Q: What does r2SCAN+rVV10 give for trisilylamine adsorbed on Si0.5Ge0.5(100)-(2×1), with one H on each dimer atom (molecularly adsorbed at 0.82 per nm²) (remark: one random arrangement of the alloy)?
A: The E<sub>def</sub>(surface) is 0.00 eV, the adsorbate deformation energy is 0.03 eV, the E<sub>int</sub> between the deformed adsorbate and surface is -0.47 eV and the non-local van der Waals contribution to the adsorption energy is -0.32 eV.

Task: estimate the transition-state theory on RPBE//r2SCAN+rVV10 result for the reaction O-AlMe2* + O3 → O-AlMe(OOOMe)* (oxidant's insertion; following O-H* + AlMe3 → O-AlMe2* + CH4; the grafted Al is bonded to one O and one OH of the surface) on (0001)-oriented α-Al<sub>2</sub>O<sub>3</sub> with a hydroxylated surface, 15.3 bridge-bonded OH per nm² (1.37 nm² slab cell) (remark: not checked against measurements; a barrierless path may exist; a lower path may exist; a spin crossing wasn't calculated; its electronic state is in doubt; one determinant describes ozone poorly; the surface has already gained unpaired spins).
Answer: log10 of the surface reaction rate constant in s⁻¹, starting from the adsorbed state, at 100 °C 8.6, log10 of the surface reaction rate constant in s⁻¹, starting from the adsorbed state, at 200 °C 9.3, log10 of the surface reaction rate constant in s⁻¹, starting from the adsorbed state, at 300 °C 9.8 and log10 of the surface reaction rate constant in s⁻¹, starting from the adsorbed state, at 400 °C 10.1

Q: What does LAK + Boltzmann transport with a constant mean free path give for Sr2Bi3 (Pnna) (r2SCAN structure, axes c < b < a) (remark: the same calculation in r2SCAN missed its lab check; without dispersion, so weakly bound layers or chains may lie too far apart; so anisotropic that a polycrystal's value can lie far from the mean)?
A: The 295 K Hall concentration (unsigned, from the mean Hall coefficient) is 0.930 ×10²² cm⁻³ and the Hall mobility μ<sub>H</sub> at 295 K per nanometer of mean free path is 1.61 cm²/(V s).

Task: estimate the PBE0-D3(BJ) result for gaseous HMe-amd (HMe-amd: N,N'-dimethylacetamidine).
Answer: smallest C-H internuclear separation 1.090 Å, largest C-H bond distance 1.10 Å, smallest C-N internuclear separation 1.270 Å, largest C-N bond distance 1.44 Å, C-C distance 1.50 Å and N-H interatomic distance 1.00 Å

Task: estimate the LDA result for Sr-doped polar orthorhombic HfO<sub>2</sub> (Pca2₁) with Sr on 6.25% of cation sites and charge-compensating vacancies on 3.12% of O sites ((111) film, in-plane biaxial strain +2%, a single quasi-random Hf<sub>30</sub>Sr<sub>2</sub>O<sub>62</sub> configuration) (remark: not checked against measurements; the polar phase is strongly distorted).
Answer: a lattice parameter 5.196 Å, cell length b 5.025 Å and lattice constant c 5.090 Å

Q: What does PBE0-D3(BJ)//ωB97X-D3(BJ) give for Br atom elimination upon electron attachment to isolated GaBr<sub>3</sub>(CO) yielding GaBr<sub>2</sub>(CO)⁻ as fragments held weakly together (remark: not checked against measurements)?
A: The E<sub>th</sub> (thermochemical, 0 K) is 0.60 eV.

Q: What does r2SCAN+rVV10 give for wurtzite-type Al<sub>0.75</sub>Sc<sub>0.25</sub>N containing Zr at 6.25% of cation sites and charge-balancing cation vacancies at 2.08% of cation sites ((0001)-oriented film at +1% biaxial strain, single Al<sub>32</sub>Sc<sub>12</sub>Zr<sub>3</sub>N<sub>48</sub> special quasirandom structure, monodomain) (remark: not checked against measurements)?
A: The piezoelectric coefficient e<sub>33</sub> is 2.93 C m⁻², the piezoelectric coefficient e<sub>31</sub> is -0.64 C m⁻², the piezoelectric coefficient e<sub>15</sub> is -0.15 C m⁻² and the e31,f is -2.47 C m⁻².

Q: What does transition-state theory on rev-vdW-DF2//r2SCAN+rVV10 give for H2 adsorbed on Cu2O(100) with 5.6 bridging OH per nm² (a model of copper's native oxide), carrying the product of Mo(CO)6 → Mo(CO)5* + CO (at a gas pressure of 10 Pa, in a 1.43 nm² simulation cell) (remark: not checked against measurements)?
A: The log10(equilibrium coverage) of the molecularly adsorbed species at 250 °C, as a fraction of sites and with reactions neglected is -7.0.

Q: What does r2SCAN+rVV10 give for NH<sub>3</sub> adsorbed on Pt(111)-(2×2)-O with 0.25 ML O in fcc hollows (molecularly adsorbed at 0.94 per nm²)?
A: The shortest N(adsorbate)-Pt(surface) bond length is 2.12 Å and the largest change in N-H bond length on adsorption is 0.004 Å.

Q: What does r²SCAN give for an O atom (bonded to 1 In and 2 Ga; 3.98 Å from the defect) at an O vacancy holding one H (charge +1; as H on metal; the missing O was bonded to 3 In; nearest metals In at 2.0 Å, In at 2.1 Å, In at 2.5 Å, Ga at 3.2 Å and In at 3.5 Å) in amorphous In-Ga oxide (In:Ga = 1:1) (remark: such values missed their lab check; a learned potential made the glass)?
A: The ¹⁷O quadrupolar coupling constant C_Q is 6.23 MHz and the quadrupolar asymmetry is 0.34.

Q: What does rev-vdW-DF2//r2SCAN+rVV10 give for MoO2Cl2 adsorbed on a full inhibitor layer of methanethiol (bound by MeSH → CH3S* + ½ H2; 7.8 per nm²), less one molecule per cell, on bare (110) face of molybdenum (lateral cell area: 1.54 nm²) (remark: not checked against measurements; the inhibitors move aside, over an unknown barrier)?
A: The molecular ΔE<sub>ads</sub> (negative for binding) is -2.13 eV.

Task: estimate the r2SCAN+rVV10 result for an unsupported 4-cation-layer (101) slab cleaved from ferroelectric o-ZrO<sub>2</sub> (Pca21) (polar axis ∥ c, adsorbate-free) (remark: not checked against measurements).
Answer: ⟨d<sub>bond</sub>⟩ in cation layer 1 from the P+ face 2.073 Å, ⟨d<sub>bond</sub>⟩ in cation layer 2 from the P+ face 2.138 Å, ⟨d<sub>bond</sub>⟩ in cation layer 3 from the P+ face 2.126 Å and ⟨d<sub>bond</sub>⟩ in cation layer 4 from the P+ face 2.067 Å